Simulation summary

[MS-B86bl] Hf₂TiS₂Se₄ (space group P-3m1), point defect Nb_Hf, 1 in 8 (remark: doubtful: it includes the strain energy of another functional's geometry): substitution energy = 1.8 eV
[AM05] Ba₄SSe₃ (space group R-3m), point defect V_Ba⁰ (next to 3 S and 3 Se), 32-atom cell (remark: doubtful: the moment doesn't fit the electron count, so bands are partly filled on this k-mesh): cell spin magnetic moment = 1.632 μB, maximum spin magnetic moment on a single atom = 0.156 μB
[r2SCAN+D3(BJ)+SOC] TiPd₁₂Sn₃ (space group P4/mmm), point defect Ga_Sn (site 2 of 2), 1 in 6 (remark: doubtful: it includes the strain energy of another functional's geometry): substitution energy = 0.1 eV
[DFT (PBEsol)] TiMnO₄ (space group P2/c) (remark: not the ground state): maximum spin magnetic moment on a single atom = 2.456 μB
[DFT (r2SCAN)] WPd₄ (space group I4/m), (001) face, 9.6 Å film: theoretical electronic band gap = 0.0 eV
[hybrid DFT (HSE06)] VMnAl₂ (space group F-43m), (110) face, 12.4 Å film (remark: doubtful): maximum spin magnetic moment on a single atom = 3.811 μB
[EAM (force field)] W₅Ag₃ (space group Immm) (remark: doubtful: it relaxed to a cell whose proportions differ from the given one's by over 8%): bulk modulus B = 233 GPa
[DFT (r2SCAN)] 2H-gold, (11-20) face, 7.2 Å film (remark: doubtful: the k-mesh, or the interpolation on it, may be too coarse): WF = 5.0 eV; vs measured: Au (Fm-3m): work function 5.32 eV
[DFT (r2SCAN)] LaYBi2 (space group R-3m), (11-20) surface, 11.3 Å film: WF = 3.7 eV
[DFT (r2SCAN)] CuCoGaO₄ (space group Imma), point defect Pb_Co, 1 in 4 (remark: not the ground state): a-axis lattice constant = 5.843 Å, lattice constant b = 5.918 Å, c lattice constant = 8.614 Å, average bond length at the dopant site (4 nearest neighbors) = 2.128 Å, atomic volume change ΔΩ/Ω_0 = 4.704 %
[DFT-LDA] full-Heusler TiCo₂Sn, (110) face, 4.2 Å film: WF = 4.0 eV
[DFT (PBEsol)] Pb₃S₂I₂ (space group C2/m), (001) face, 16.2 Å film: theoretical electronic band gap = 1.5 eV